Computed values

Calculations on MgNiCo3O8 (magnesium nickel cobalt oxide) in R-3m with r²SCAN yield a ΔEf of -1.41 eV atom⁻¹.
With r2SCANh, we obtain for PbCdMo2O8 (lead cadmium molybdenum oxide) in I-4 a ΔEf of -1.90 eV atom⁻¹.
Calculations on In2Se2S in R3m with r2SCAN+rVV10 yield a net magnetization of 0.00 Bohr magnetons per atom.
With r²SCAN, we obtain for InOsO4 (indium osmium oxide) in P-42_1m a net magnetization of 0.00 Bohr magnetons per atom.
With r2SCAN+rVV10, we obtain for TlAuCl2 (thallium gold chloride) in I4/mcm a density of 7.31 g/cm3 and a cohesive energy per atom of 2.96 eV atom⁻¹.
Calculations on CsFeRuAs2 (cesium iron ruthenium arsenide) in P4/nmm with r²SCAN yield a density of 5.99 g/cm3, an E_compound − E_competing phases of 13 meV/atom, a cohesive energy per atom of 3.91 eV atom⁻¹ and a DOS at the Fermi level of 0.43 per eV per atom.
Calculations on MgFeCrO4 in Cmc21 with r²SCAN yield a volume per atom of 10.3 A^3/atom.
Calculations on KFeAsO4 in R-3 with r2SCAN+U yield a volume per atom of 15.4 A^3/atom.